Simulation summary

[DFT-r2SCAN] Mn3Pd3Au2 (Cmmm, no. 65): density of electronic states at ε_F = 0.20 per eV per atom
[DFT-r2SCAN] Ca2Au6Ge (P-3m1, no. 164): density of electronic states at ε_F = 0.32 per eV per atom
[DFT-r2SCAN] Hf10Sn7 (P-31m, no. 162): density of electronic states at ε_F = 0.51 per eV per atom
[DFT-r2SCAN] Sc3VFe8 (R3m): density of electronic states at ε_F = 0.48 per eV per atom
[DFT-r2SCAN] LaMgIn5 (P4/mmm, no. 123): density of electronic states at ε_F = 0.36 per eV per atom
[DFT-r2SCAN] Au5As (P4/mmm): density of electronic states at ε_F = 0.29 per eV per atom
[DFT-r2SCAN] TiCu6Be6 (Immm, no. 71): density of electronic states at ε_F = 0.47 per eV per atom
[DFT-r2SCAN] La4Ce3AcN8 (R-3m): density of electronic states at ε_F = 0.58 per eV per atom
[DFT-r2SCAN] TaCoB3 (Cmcm, no. 63): density of electronic states at ε_F = 0.24 per eV per atom
[DFT-r2SCAN] Nb3Ge (I-4, no. 82): density of electronic states at ε_F = 0.64 per eV per atom
[DFT-r2SCAN] SrMgPt2Al2 (P-3m1, no. 164): density of electronic states at ε_F = 0.45 per eV per atom
[DFT-r2SCAN] Pd4CuIn3 (P4/mmm): density of electronic states at ε_F = 0.31 per eV per atom
[DFT-r2SCAN] LaPtIn2 (Cmcm): density of electronic states at ε_F = 0.55 per eV per atom
[DFT-r2SCAN] CaAgAu (Pnma, no. 62): density of electronic states at ε_F = 0.36 per eV per atom
[DFT-r2SCAN] Ba3CuSi2 (Pnma, no. 62): density of electronic states at ε_F = 0.57 per eV per atom
[DFT-r2SCAN] CuAg14Ge (Amm2, no. 38): density of electronic states at ε_F = 0.31 per eV per atom
[DFT-r2SCAN] Ta14NbRh (Cmmm, no. 65): density of electronic states at ε_F = 1.01 per eV per atom
[r²SCAN+U] MnAsO2 (P-1): density of electronic states at ε_F = 0.28 per eV per atom
[DFT-r2SCAN] Ru2ZnAl3 (P4/mmm, no. 123): density of electronic states at ε_F = 0.24 per eV per atom
[DFT-r2SCAN] TbCuSb2 (P4/nmm, no. 129): density of electronic states at ε_F = 0.30 per eV per atom
[DFT-r2SCAN] Ba2Pt4Ga3Bi (P-4m2, no. 115): density of electronic states at ε_F = 0.40 per eV per atom
[DFT-r2SCAN] Sr2Cu5Al5 (Amm2, no. 38): density of electronic states at ε_F = 0.33 per eV per atom
[DFT-r2SCAN] Sr2RuGa6 (P-3m1, no. 164): density of electronic states at ε_F = 0.31 per eV per atom
[DFT-r2SCAN] Eu2Pt4AlSi3 (P-4m2, no. 115): density of electronic states at ε_F = 0.76 per eV per atom
[r²SCAN+rVV10] GaBi (P4/nmm): density of electronic states at ε_F = 0.31 per eV per atom
[r²SCAN+U] Cr2VO6 (Pbcn): density of electronic states at ε_F = 0.076 per eV per atom
[r²SCAN+rVV10] RhV2S6 (C2/m, no. 12): density of electronic states at ε_F = 0.39 per eV per atom
[r²SCAN+rVV10] LaPtBi2 (P4/nmm, no. 129): density of electronic states at ε_F = 0.71 per eV per atom
[DFT-r2SCAN] Au5Zn2Ga2 (C2/m, no. 12): density of electronic states at ε_F = 0.29 per eV per atom
[DFT-r2SCAN] HfTiMnFe (P4mm, no. 99): density of electronic states at ε_F = 1.02 per eV per atom
[DFT-r2SCAN] Fe3RhIr2 (Cmmm): density of electronic states at ε_F = 0.27 per eV per atom
[DFT-r2SCAN] Sc6Ir5Al (Immm, no. 71): density of electronic states at ε_F = 0.13 per eV per atom